First-principles data

Crystal  Case  Functional  Remark  Thermochemical threshold energy at 0 K [eV]
the gas-phase dissociative ionization e⁻ + ZrOI → ZrI⁺ + O + 2 e⁻  -  r2SCAN-D4//ωB97X-D3(BJ)  not checked against measurements  14.37
the gas-phase dissociative ionization e⁻ + SnF(NH2) → Sn(NH2) + F⁺ + 2 e⁻  -  B2GP-PLYP-D3(BJ)//ωB97X-D3(BJ)  not checked against measurements  22.58
gas-phase dissociative electron attachment e⁻ + ZrCp2Cl2 → ZrCp2Cl⁻ + Cl  -  PBE0-D3(BJ)//ωB97X-D3(BJ)  not checked against measurements; a ground state's spin is unsure  3.87
gas-phase dissociative electron attachment e⁻ + Mg(OH)(OtBu) → Mg(OtBu)⁻ + OH  -  r2SCAN-D4//ωB97X-D3(BJ)  not checked against measurements  3.28
electron-impact fragmentation of MoCl$_5$ gas into the cation MoCl$_4$⁺ and the atomic anion Cl⁻  -  B2GP-PLYP-D3(BJ)//ωB97X-D3(BJ)  not checked against measurements  7.11
Cl-loss channel forming Si(CF$_3$)⁻ in DEA to gaseous Si(CF$_3$)Cl  -  B2GP-PLYP-D3(BJ)//ωB97X-D3(BJ)  not checked against measurements  2.60
gas-phase dissociative ionization e⁻ + NHtBu → tBu + NH⁺ + 2 e⁻  parent molecule: tert-butylaminyl radical  CCSD(T)//ωB97X-D3(BJ)  not checked against measurements; a ground state's spin is unsure; spin-contaminated  16.78
gas-phase dissociative ionization e⁻ + AlH2(OEt) → AlH2 + OEt⁺ (rearranged) + 2 e⁻  -  r2SCAN-D4//ωB97X-D3(BJ)  not checked against measurements  11.07
the gas-phase dissociative ionization e⁻ + MoCl4(NEt2) → MoCl4⁺ + NEt2 + 2 e⁻  -  PBE0-D3(BJ)//ωB97X-D3(BJ)  not checked against measurements  10.60
gas-phase ion-pair formation e⁻ + In(allyl)Me → In(allyl)⁺ + CH3⁻ + e⁻  -  CCSD(T)//ωB97X-D3(BJ)  not checked against measurements  7.68
gas-phase dissociative electron attachment e⁻ + In(Me-amd) → In + Me-amd⁻  Me-amd: N,N'-dimethylacetamidinato  PBE0-D3(BJ)//ωB97X-D3(BJ)  not checked against measurements  1.56
gas-phase dissociative ionization e⁻ + MoO2Cl2(OMe2) → MoOCl2(OMe2) + O⁺ + 2 e⁻  -  B2GP-PLYP-D3(BJ)//ωB97X-D3(BJ)  not checked against measurements  19.69
gas-phase dissociative electron attachment e⁻ + AlMe(OiPr) → Al(OiPr) + CH3⁻  -  CCSD(T)//ωB97X-D3(BJ)  not checked against measurements  1.28
gas-phase dissociative electron attachment e⁻ + AlF3(NCMe) → AlF3⁻ + MeCN  NCMe: acetonitrile  ωB97M-V//ωB97X-D3(BJ)  not checked against measurements  0.50
electron-induced ion-pair dissociation of gaseous SiH$_2$(NSi$_2$H$_6$) into the SiH$_2$⁻ anion and a rearranged NSi$_2$H$_6$⁺ cation  -  ωB97M-V//ωB97X-D3(BJ)  not checked against measurements  8.35
the gas-phase ion-pair formation e⁻ + BiH2 → BiH⁺ + H⁻ + e⁻  -  CCSD(T)//ωB97X-D3(BJ)  not checked against measurements  9.40